Calculated properties

| Crystal | Space group | Method | Result |
|---|---|---|---|
| TlPuGeS3 | P21/m | r2SCAN+rVV10 | ⟨q_Bader⟩(Tl) 0.63 e; ⟨q_Bader⟩(Pu) 1.79 e; ⟨q_Bader⟩(Ge) 0.75 e; ⟨q_Bader⟩(S) -1.06 e |
| BaCa2IrO5 | Immm | r²SCAN | ⟨q_Bader⟩(Ba) 1.55 e; ⟨q_Bader⟩(Ca) 1.56 e; ⟨q_Bader⟩(Ir) 1.71 e; ⟨q_Bader⟩(O) -1.28 e |
| Na2HgIn2Br6 | C2/m | r2SCAN+rVV10 | ⟨q_Bader⟩(Na) 0.88 e; ⟨q_Bader⟩(Hg) 0.00 e; ⟨q_Bader⟩(In) 1.05 e; ⟨q_Bader⟩(Br) -0.64 e |
| MgZn3S4 | P-43m | r²SCAN | ⟨q_Bader⟩(Mg) 1.67 e; ⟨q_Bader⟩(Zn) 0.97 e; ⟨q_Bader⟩(S) -1.14 e |
| AgMn2InS4 | I-42m | r²SCAN | ⟨q_Bader⟩(Ag) 0.42 e; ⟨q_Bader⟩(Mn) 1.22 e; ⟨q_Bader⟩(In) 1.35 e; ⟨q_Bader⟩(S) -1.05 e |
| Bi2FeTiO6 | Pm | r2SCAN+U | ⟨q_Bader⟩(Bi) 1.93 e; ⟨q_Bader⟩(Fe) 1.45 e; ⟨q_Bader⟩(Ti) 2.30 e; ⟨q_Bader⟩(O) -1.27 e |
| olivine LiMnPO4 | - | r2SCAN+U | ⟨q_Bader⟩(Li) 0.91 e; ⟨q_Bader⟩(Mn) 1.60 e; ⟨q_Bader⟩(P) 3.86 e; ⟨q_Bader⟩(O) -1.59 e |
| CuTa2O6 | P-1 | r2SCAN+U | ⟨q_Bader⟩(Cu) 1.31 e; ⟨q_Bader⟩(Ta) 2.97 e; ⟨q_Bader⟩(O) -1.21 e |
| Ba6ON2F3 | C2/m | r²SCAN | ⟨q_Bader⟩(Ba) 1.32 e; ⟨q_Bader⟩(O) -1.49 e; ⟨q_Bader⟩(N) -1.87 e; ⟨q_Bader⟩(F) -0.91 e |
| Pb4Zr3TiO12 | I4mm | r²SCAN | ⟨q_Bader⟩(Pb) 1.39 e; ⟨q_Bader⟩(Zr) 2.64 e; ⟨q_Bader⟩(Ti) 2.31 e; ⟨q_Bader⟩(O) -1.32 e |
| ScCr3O9 | Cc | r2SCAN+U | ⟨q_Bader⟩(Sc) 2.18 e; ⟨q_Bader⟩(Cr) 2.16 e; ⟨q_Bader⟩(O) -0.96 e |
| PF5 | P63/mmc | r2SCAN+rVV10 | ⟨q_Bader⟩(P) 4.01 e; ⟨q_Bader⟩(F) -0.80 e |